Task: estimate the MS2 result for a (010)-oriented SnGe₃Te₄ surface (Cm) (thickness t = 4.2 Å).
Answer: valence band maximum below the vacuum level 4.41 eV

Task: estimate the r2SCAN+SOC result for rocksalt ZrN.
Answer: density of states within about 0.4 eV of the Fermi energy 0.314 states/eV per atom

Task: estimate the LDA+SOC result for a nanosheet of HfZrSe₂Te₂ (P2/m) (1-layer) (remark: doubtful: it includes the strain energy of another functional's geometry).
Answer: ΔE_f -1.00 eV per atom

Task: estimate the PBEsol result for a (001)-oriented B1 RbF surface (thickness t = 8.6 Å).
Answer: conduction band minimum below the vacuum level 0.79 eV

Q: What does PBEsol0 give for Si3GeO8 (P3m1)?
A: The calculated E_gap is 7.40 eV.

Task: estimate the PBE result for a (010)-oriented Ga-I surface (thickness t = 11.7 Å).
Answer: avg. NN distance r_NN 2.649 Å, extent of the slab's atomic coordinates along the surface normal 9.655 Å and separation of the closest pair of atoms 2.599 Å

Task: estimate the LAK result for a neutral Cr-on-Cu antisite defect (Cr_{Cu}) in CuCrO₂ (C2/m) (32-atom supercell, elemental reference states) (remark: doubtful: it includes the strain energy of another functional's geometry).
Answer: formation enthalpy 0.21 eV

Q: What does r2SCAN give for the (11-20) surface of Al2NP (R-3m) (7.8 Å film)?
A: The density of states within about 0.2 eV of the Fermi energy is 0.248 states/eV per atom.